DFT results

Formula, Symmetry, Method, Lattice parameter a [angstrom], b lattice parameter [angstrom], Unit-cell edge length c [angstrom]
C2Ge2Si3Sn, "Fmm2, orthorhombic", r2SCAN, 6.437, 7.682, 10.62